Calculated properties

PET-OMAD-S (machine-learned potential) predicts that GaCuPtIr (F4̄3m, no. 216) has a bulk modulus B0 of 211 GPa. r²SCAN+SOC predicts that ScYPtGa (Amm2) has an electronic DOS in a window of about ±0.2 eV centered on the Fermi energy of 0.669 states/eV per atom and a ⟨vF⟩ of 3.348 10⁵ m/s. RPA@r²SCAN predicts that KGeP (P3m1, no. 156) has a ΔHf of -0.35 eV/atom. r²SCAN+D3(BJ) gives ordered ZrPtSe₃.₅Te₀.₅ (P3m1, no. 156) (ε_[11̄00] = +1%, uniaxial) a lowest optical phonon frequency at Γ (imaginary shown as negative) of 19.19 cm^-1. PET-OMat-S (machine-learned potential) predicts that ZnHf₃ (P4/mmm, no. 123) has a bulk modulus B0 of 105 GPa. r2SCAN predicts that AlAgTa (I4mm, no. 107) (cell parameters taken from TaPtAl) has a mean NN distance of 2.684 Å and an Ag-site bond length averaged over the 12 nearest neighbours of 2.808 Å. PBEsol gives ordered In₀.₅Ga₀.₅N (R3̄m, no. 166) (pressure: 1.5 GPa) (remark: without LO-TO splitting) a highest phonon wavenumber at q = 0 (without LO–TO splitting) of 568 cm^-1. vdW-DF-cx gives wulfenite (PbMoO4) (I41/a) (remark: doubtful: it includes the strain energy of another functional's geometry) a ΔHf of -1.97 eV/atom. In experiments on it, the formation enthalpy is -1051.9 kJ/mol (wulfenite, 298.15 K).